Calculated properties

DFT (r2SCAN) predicts that ordered Sr<sub>0.5</sub>Ca<sub>0.5</sub>PdAg [Imm2, no. 44] has a density of 7.347 g/cm^3, an average distance from each atom to its closest neighbor of 2.943 angstrom, an avg. distance from Ca to its 16 NNs of 3.334 angstrom and an avg. distance from Sr to its 16 NNs of 3.335 angstrom.
DFT (r2SCAN) gives PbTi<sub>4</sub>SiN<sub>2</sub> [P2/m, no. 10] a density of 6.806 g/cm^3 and an average distance from each atom to its closest neighbor of 2.251 angstrom.
DFT (PBEsol) gives TiCd<sub>2</sub>Li<sub>2</sub> [P4/m, no. 83] a density of 5.460 g/cm^3, an average distance from each atom to its closest neighbor of 2.754 angstrom, a lattice parameter along the a axis of 7.579 angstrom, a unit-cell parameter c of 3.034 angstrom and an avg. distance from Ti to its 12 NNs of 3.025 angstrom.
DFT (r2SCAN) gives NiAl<sub>3</sub>Rh<sub>4</sub>Mo<sub>8</sub> [I4/mmm, no. 139] a density of 9.391 g/cm^3, an average distance from each atom to its closest neighbor of 2.692 angstrom, a lattice parameter along the a axis of 5.427 angstrom, a unit-cell parameter c of 15.84 angstrom, an avg. distance from Al to its 12 NNs of 2.759 angstrom and an avg. distance from Ni to its 12 NNs of 2.743 angstrom.
DFT (r2SCAN) gives Y3Sn3Ge [Cmcm] a density of 6.281 g/cm^3, an average distance from each atom to its closest neighbor of 3.005 angstrom, a lattice parameter along the a axis of 4.155 angstrom, a unit-cell edge length b of 11.36 angstrom, a unit-cell parameter c of 15.58 angstrom and an avg. distance from Ge to its 8 NNs of 3.056 angstrom.
DFT (r2SCAN) gives Al<sub>10</sub>Cu<sub>2</sub>Pt<sub>3</sub>Ag [Amm2, no. 38] a density of 7.615 g/cm^3, an average distance from each atom to its closest neighbor of 2.610 angstrom, a lattice parameter along the a axis of 5.597 angstrom, a unit-cell edge length b of 5.579 angstrom, a unit-cell parameter c of 15.22 angstrom and an avg. distance from Ag to its 12 NNs of 2.767 angstrom.
DFT (r2SCAN) predicts that PtIrBaS<sub>4</sub>O<sub>2</sub> [C2, no. 5] has a density of 6.134 g/cm^3, an average distance from each atom to its closest neighbor of 2.196 angstrom, a lattice parameter along the a axis of 5.589 angstrom, a unit-cell edge length b of 10.46 angstrom, a unit-cell parameter c of 6.396 angstrom and a conventional unit-cell parameter β of 97.59 deg.
hybrid DFT (HSE06) predicts that ordered Ba<sub>1.5</sub>Sr<sub>0.5</sub>RhH<sub>5</sub> [Pmm2, no. 25] has a density of 4.775 g/cm^3, an average distance from each atom to its closest neighbor of 1.971 angstrom, a lattice parameter along the a axis of 5.503 angstrom, a unit-cell edge length b of 5.613 angstrom, a unit-cell parameter c of 8.056 angstrom and an avg. distance from Sr to its 10 NNs of 2.769 angstrom.
hybrid DFT (HSE06) predicts that MgCa<sub>3</sub>O<sub>12</sub> [C2, no. 5] has a density of 3.040 g/cm^3, an average distance from each atom to its closest neighbor of 1.644 angstrom, a lattice parameter along the a axis of 12.74 angstrom, a unit-cell edge length b of 5.594 angstrom, a unit-cell parameter c of 5.765 angstrom and a conventional unit-cell parameter β of 116.5 deg.
DFT (r2SCAN) gives MoCoCaSrO<sub>6</sub> [I-4, no. 82] a density of 5.303 g/cm^3, an average distance from each atom to its closest neighbor of 2.048 angstrom, a lattice parameter along the a axis of 5.413 angstrom, a unit-cell parameter c of 8.091 angstrom, an avg. distance from Sr to its 12 NNs of 2.775 angstrom and an avg. distance from Ca to its 12 NNs of 2.767 angstrom.
DFT (r2SCAN) predicts that SnNbLi<sub>4</sub>F<sub>12</sub> [C2/m, no. 12] has a density of 4.070 g/cm^3, an average distance from each atom to its closest neighbor of 1.987 angstrom, a lattice parameter along the a axis of 10.38 angstrom, a unit-cell edge length b of 8.498 angstrom, a unit-cell parameter c of 4.901 angstrom and a conventional unit-cell parameter β of 118.1 deg.
r²SCAN+rVV10 gives ordered Mo<sub>0.75</sub>W<sub>0.25</sub>O<sub>2</sub>F<sub>2</sub> [Imm2, no. 44] a density of 5.013 g/cm^3, an average distance from each atom to its closest neighbor of 1.783 angstrom, a lattice parameter along the a axis of 5.486 angstrom, a unit-cell edge length b of 16.35 angstrom, a unit-cell parameter c of 5.552 angstrom and an avg. distance from W to its 6 NNs of 1.935 angstrom.
hybrid DFT (HSE06) gives ordered RbI<sub>0.25</sub>Cl<sub>1.75</sub> [Amm2, no. 38] a density of 2.475 g/cm^3, an average distance from each atom to its closest neighbor of 2.766 angstrom, a lattice parameter along the a axis of 6.406 angstrom, a unit-cell edge length b of 6.473 angstrom, a unit-cell parameter c of 23.20 angstrom and an average Cl nearest-neighbor distance of 2.383 angstrom.
DFT (r2SCAN) predicts that Ga<sub>4</sub>AlBN<sub>4</sub>Bi<sub>2</sub> [Cm, no. 8] has a density of 6.583 g/cm^3, an average distance from each atom to its closest neighbor of 1.938 angstrom, a lattice parameter along the a axis of 6.463 angstrom, a unit-cell edge length b of 10.38 angstrom, a unit-cell parameter c of 6.696 angstrom and a conventional unit-cell parameter β of 117.4 deg.
DFT (r2SCAN) predicts that SnPb3TeSSe2 [#12] has a density of 7.440 g/cm^3, an average distance from each atom to its closest neighbor of 3.049 angstrom, a lattice parameter along the a axis of 28.79 angstrom, a unit-cell edge length b of 4.373 angstrom, a unit-cell parameter c of 7.535 angstrom and a conventional unit-cell parameter β of 95.31 deg.
DFT (r2SCAN) gives Tl2VClF5 [I4mm] a density of 5.819 g/cm^3, an average distance from each atom to its closest neighbor of 2.177 angstrom, a lattice parameter along the a axis of 6.340 angstrom, a unit-cell parameter c of 8.379 angstrom, an average F nearest-neighbor distance of 1.845 angstrom and an average Cl nearest-neighbor distance of 2.352 angstrom.